Q: What does PBEsol give for D019 WIr3 (space group P63/mmc)?
A: The bulk modulus is 388 GPa.

Task: estimate the r²SCAN result for CaTi7Co16Ge8 (space group Fm-3m).
Answer: bulk modulus 184 GPa

Q: What does r²SCAN give for Ru15CuB24 (space group P3m1)?
A: The bulk modulus is 305 GPa.

Task: estimate the r²SCAN result for GdPd3 (space group Pm-3m).
Answer: bulk modulus 135 GPa

Task: estimate the r2SCAN+rVV10 result for CdIn2Ga2P4Se (space group R3m).
Answer: bulk modulus 72 GPa

Task: estimate the r²SCAN result for Gd2Ni2Zn (space group Immm).
Answer: bulk modulus 91 GPa

Task: estimate the r²SCAN result for Ru15PtB24 (space group P3m1).
Answer: bulk modulus 311 GPa

Task: estimate the PBEsol result for Zr2Au3 (space group P4/nmm).
Answer: bulk modulus 159 GPa

Q: What does r2SCAN+rVV10 give for LaSeS (space group P21/c)?
A: The bulk modulus is 73 GPa.

Q: What does r2SCAN+rVV10 give for Sc3Te4 (space group R-3m)?
A: The bulk modulus is 36 GPa.

Task: estimate the r2SCAN+rVV10 result for BaAu4Bi12 (space group Im-3).
Answer: bulk modulus 62 GPa

Task: estimate the r²SCAN result for MgV2Ru3 (space group P-3m1).
Answer: bulk modulus 230 GPa